Simulation summary

1. 1T-HfSe2 [#164], +2% equibiaxial strain in (0001): MACE-MPA-0+D3(BJ) (machine-learned potential) average volume per atom 24.8 Å^3/atom
2. GaInPSb [R3m], +1.6% uniaxial strain along [0001]: PBEsol a 4.226 Å, c 21.07 Å, crystallographic density D_x 5.157 g/cc, mean nearest-neighbor separation 2.486 Å, distance from antimony to the closest atom in its first coordination shell 2.622 Å, maximum distance from Sb to its first-shell neighbors 2.847 Å
3. AlBN2 [#187], at a pressure of 4 GPa: PBE+D3(BJ) average volume per atom 10.9 Å^3/atom
4. Y2ScInN4 [#160], [1-100]–[0001] shear strain: +0.75%: SevenNet-0+D3(BJ) (machine-learned potential) strain energy E_s 0.178 meV atom⁻¹, shearing stress 0.579 GPa